{"compound": "Al3Zn4CuLa2", "space_group": "P-4m2, #115", "system": "neutral Cu antisite on the Al site (CuAl) (5-fold site), supercell size: 30 atoms, reference: pure elements", "method": "DFT-HSE06", "remark": "doubtful: it includes the strain energy of another functional's geometry", "E_f [eV]": 0.60}
{"compound": "Ni2LaSbC", "space_group": "Cmcm, #63", "method": "MACE-MPA-0 (machine-learned potential)", "VRH shear modulus G [GPa]": 44.40, "VRH-averaged elastic modulus E [GPa]": 115.6, "highest Γ-point phonon frequency of the simulation cell [cm-1]": 744.7, "νH": 0.301, "longitudinal acoustic velocity (polycrystalline average) [km s⁻¹]": 4.542, "isotropic aggregate VS [km s⁻¹]": 2.422}